- gaseous IrF3(NH2), name: amidotrifluoroiridium: ωB97M-V without VV10//ωB97X-D3(BJ) (remark: not checked against measurements) mean static electronic polarizability 8.18 Å³
- gaseous Co(EtCp)2, name: bis(ethylcyclopentadienyl)cobalt: ωB97M-V without VV10//ωB97X-D3(BJ) (remark: not checked against measurements) mean static electronic polarizability 25.8 Å³
- gaseous Sn(CH2Ph)Cl3, name: (benzyl)trichlorotin: ωB97M-V without VV10//ωB97X-D3(BJ) (remark: not checked against measurements) mean static electronic polarizability 24.1 Å³
- gaseous MoF5(NCO), name: pentafluoro(isocyanato)molybdenum: ωB97M-V without VV10//ωB97X-D3(BJ) (remark: not checked against measurements) mean static electronic polarizability 11.5 Å³
- gaseous CoH2F, name: fluorodihydridocobalt: ωB97M-V without VV10//ωB97X-D3(BJ) (remark: not checked against measurements; a ground state's spin is unsure; a species has a lower, rearranged form) mean static electronic polarizability 4.50 Å³
- gaseous SiCl(NH3), name: amminechlorosilicon: ωB97M-V without VV10//ωB97X-D3(BJ) (remark: not checked against measurements) mean static electronic polarizability 10.2 Å³
- gaseous Ru(allyl)Br(CO)3, name: (allyl)bromotricarbonylruthenium: ωB97M-V without VV10//ωB97X-D3(BJ) (remark: not checked against measurements) mean static electronic polarizability 20.3 Å³
- gaseous BHBr, name: bromohydridoboron: ωB97M-V without VV10//ωB97X-D3(BJ) (remark: not checked against measurements) mean static electronic polarizability 5.89 Å³
- gaseous PdH(acac), name: (acetylacetonato)hydridopalladium: ωB97M-V without VV10//ωB97X-D3(BJ) (remark: not checked against measurements) mean static electronic polarizability 15.9 Å³
- gaseous SiMe4, name: tetramethylsilane: ωB97M-V without VV10//ωB97X-D3(BJ) (remark: not checked against measurements) mean static electronic polarizability 11.6 Å³
- gaseous Ta(SH), name: (sulfanyl)tantalum: ωB97M-V without VV10//ωB97X-D3(BJ) (remark: not checked against measurements; a ground state's spin is unsure) mean static electronic polarizability 14.5 Å³
- gaseous HfMe(NMe2), name: (dimethylamido)(methyl)hafnium: ωB97M-V without VV10//ωB97X-D3(BJ) (remark: not checked against measurements; the spin-orbit correction may lower a closed shell slightly too much) mean static electronic polarizability 19.0 Å³
- gaseous Si(NCO)3, name: tris(isocyanato)silicon: ωB97M-V without VV10//ωB97X-D3(BJ) (remark: not checked against measurements) mean static electronic polarizability 14.2 Å³
- gaseous SiEt(NMe2)2, name: bis(dimethylamido)(ethyl)silicon: ωB97M-V without VV10//ωB97X-D3(BJ) (remark: not checked against measurements) mean static electronic polarizability 19.1 Å³
- gaseous AlCl2(NiPr2), name: dichloro(diisopropylamido)aluminium: ωB97M-V without VV10//ωB97X-D3(BJ) (remark: not checked against measurements) mean static electronic polarizability 19.7 Å³
- gaseous SiH2(tBu), name: (tert-butyl)dihydridosilicon: ωB97M-V without VV10//ωB97X-D3(BJ) (remark: not checked against measurements) mean static electronic polarizability 12.5 Å³
- gaseous Sn(nBu)Cl2, name: butyldichlorotin: ωB97M-V without VV10//ωB97X-D3(BJ) (remark: not checked against measurements) mean static electronic polarizability 18.0 Å³
- gaseous GeF(OH)3, name: fluorotrihydroxygermane: ωB97M-V without VV10//ωB97X-D3(BJ) (remark: not checked against measurements) mean static electronic polarizability 6.02 Å³
- gaseous AuMe3, name: trimethylgold: ωB97M-V without VV10//ωB97X-D3(BJ) (remark: not checked against measurements) mean static electronic polarizability 12.4 Å³
- gaseous MoCp(CO)3, name: tricarbonyl(cyclopentadienyl)molybdenum: ωB97M-V without VV10//ωB97X-D3(BJ) (remark: not checked against measurements) mean static electronic polarizability 20.6 Å³
- gaseous In(NMe3), name: (trimethylamine)indium: ωB97M-V without VV10//ωB97X-D3(BJ) (remark: not checked against measurements) mean static electronic polarizability 19.4 Å³
- gaseous RhCp(CO)(NMe3), name: carbonyl(cyclopentadienyl)(trimethylamine)rhodium: ωB97M-V without VV10//ωB97X-D3(BJ) (remark: not checked against measurements) mean static electronic polarizability 22.2 Å³
- gaseous SiHBrI2, name: bromodiiodosilane: ωB97M-V without VV10//ωB97X-D3(BJ) (remark: not checked against measurements) mean static electronic polarizability 17.3 Å³
- gaseous Co(acac)3, name: tris(acetylacetonato)cobalt: ωB97M-V without VV10//ωB97X-D3(BJ) (remark: not checked against measurements) mean static electronic polarizability 36.4 Å³
- gaseous COCl2, name: carbonyl chloride: ωB97M-V without VV10//ωB97X-D3(BJ) (remark: not checked against measurements) mean static electronic polarizability 6.72 Å³
- gaseous AlCl(NH2), name: amidochloroaluminium: ωB97M-V without VV10//ωB97X-D3(BJ) (remark: not checked against measurements) mean static electronic polarizability 8.62 Å³
- gaseous NbF5, name: niobium pentafluoride: ωB97M-V without VV10//ωB97X-D3(BJ) (remark: not checked against measurements) mean static electronic polarizability 6.06 Å³
- gaseous ZrF4(C2H4), name: (ethylene)tetrafluorozirconium: ωB97M-V without VV10//ωB97X-D3(BJ) (remark: not checked against measurements) mean static electronic polarizability 9.09 Å³
- gaseous InH3(SMe2), name: (dimethyl sulfide)trihydridoindium: ωB97M-V without VV10//ωB97X-D3(BJ) (remark: not checked against measurements) mean static electronic polarizability 13.6 Å³
- gaseous SbF2, name: antimony difluoride: ωB97M-V without VV10//ωB97X-D3(BJ) (remark: not checked against measurements) mean static electronic polarizability 5.80 Å³
- gaseous MoMeF3, name: trifluoro(methyl)molybdenum: ωB97M-V without VV10//ωB97X-D3(BJ) (remark: not checked against measurements) mean static electronic polarizability 7.79 Å³
- gaseous SnH3F, name: fluorotrihydridotin: ωB97M-V without VV10//ωB97X-D3(BJ) (remark: not checked against measurements) mean static electronic polarizability 5.88 Å³